First-principles data

r2SCAN+rVV10 gives the (10$\bar{1}$1) facet of BeScSi (space group P6$_{3}$/mmc) a surface energy of 1.97 J/m2.
DFT (r2SCAN) gives the (10$\bar{1}$0) facet of Nb$_{3}$ZrO$_{6}$ (space group P6$_{3}$22) a surface energy of 1.49 J/m2.